Computed values

With r²SCAN+U, we obtain for a (201) slab of MnMgNa2F6 in Pna2_1 an E_surf of 0.6 J/m^2. Calculations on Sc5Cu9Se12 in P31m with r²SCAN+rVV10 yield a mean atomic volume of 19 Å³ per atom.